ωB97M-V/SMD//B3LYP-D4 gives the aqueous oxidation of the Si-H bond of Si(CH3)3-H (a cluster model of hydrogen-rich SiC or SiCO) by peracetic acid (one-step oxidation, [etchant] = 1 M, 3 extra explicit H2O) (remark: this method missed its lab check) a Gibbs energy of the reactant complex relative to the separated reactants (25 °C) of 21.5 kJ/mol and a Gibbs energy of the product complex relative to the separated reactants (25 °C) of -423.2 kJ/mol.
PBEsol ΔSCF on HSE06 geometries gives a Zr atom (bonded to 6 O at 2.03 to 2.31 Å; 2.5 Å from the defect's centre; 4.1 Å into the amorphous ZrO2 from the interface) at an O vacancy (charge +1; spin moment 1 μB; 5.6 Å into the amorphous ZrO2 from the interface) in a stack of bilayer of a-ZrO2 on top of a-Al2O3 (remark: atoms' shifts narrowly missed their lab check; one small model of the interface; includes a wider rearrangement of the stack) an initial-state part of the Zr 3d shift (relative to the mean line inside the amorphous ZrO2 without the defect) of 0.09 eV and a final-state (screening) part of the Zr 3d shift (relative to the mean line inside the amorphous ZrO2 without the defect) of -0.66 eV.
ωB97M-V/SMD//B3LYP-D4 with no outer waters predicts that [B(H3SiO4)2(OH)]⁰(aq) (trigonal planar, singlet, ligand bound by 2 O, protonated at O ×6; ligand, in any protonation state: silicate) has an intrinsic atomic orbital charge on B of 0.98 e, a mean intrinsic atomic orbital charge per H3SiO4 ligand of -0.34 e, an intrinsic atomic orbital charge on the hydroxide ligand of -0.30 e and an intrinsic atomic orbital charge on the most positive H of 0.432 e.
B3LYP-D4/C-PCM predicts that the second transition state in the aqueous cleavage of the Si-Si bond of Si(OH)3-SiF3 (a cluster model of silicon) by HF (3 further explicit waters, etchant at 1 mol/L, associative path; at this point: Si-Si breaks) has a Si-Si distance (bond to the leaving group) of 2.949 Å and a magnitude of the imaginary frequency of 106 cm-1.
DFT-r2SCAN gives a free-standing 0.87 nm thick (111) film of TiSi2 in Fddd (with a the shortest axis and c the longest, 14 atomic layers, both faces Si-terminated and cut 0.28 Å above the next Si layer, with 4.4 N atoms/nm² adsorbed in an ordered layer on the top face, 300 K, current along [1-10]) (remark: not checked against measurements) a ballistic conductance per width of 4.71 G₀/nm, a ballistic conductance per cross-sectional area of 0.421 ×10¹⁵ S/m², a ratio to the bulk's ballistic conductance per area of 0.676 and a ratio to the bulk's conductivity (at the same constant relaxation time) of 0.322.
HSE06-D3(BJ) on r2SCAN+rVV10 geometries gives a bilayer of GaSe-type GaInS2 (S-Ga-In-S from the bottom) on HfSe2 midway between AbC AccA and AbC BaaB stacking (registry given bottom first, anions in caps, strained to a shared lattice constant a) (remark: not checked against measurements; sensitive to the layer spacing, which this method didn't relax) an energy relative to AbC AccA stacking of 27.11 meV per unit cell.
DFT-PBEsol predicts that the band of the Si-Si stretch of SiH3 bonded to Si (mixed with the motion of the slab's own bonds; one mode per cell) at the reacting site after the step Si2H6(g) → SiH3* + SiH3* (at the two atoms of one dimer (bare Si and bare C)) on Si(001)-(2×1) surface terminated with hydrogen except at the reaction site (2.4 nm² supercell) (remark: not checked against measurements; the product may have lower forms; less sure, as it couples to atoms that were held; rough, from few k-points) has an infrared intensity (per cell, summed over both in-plane directions) of 26 km/mol.
optB88-vdW on rev-vdW-DF2 geometries gives an ordered monolayer of the alcohol C4H10O (R-OH → RO* + H*, R = butyl, H* on a surface anion) on bare hexagonal La2O3(0001) (4.99 molecules per nm², 2 per cell) (remark: this kind of calculation missed its lab check; such changes were mostly too negative; includes a rearrangement of the surface) a change in work function on coating (the step in the vacuum level, with no band bending) of -0.88 eV.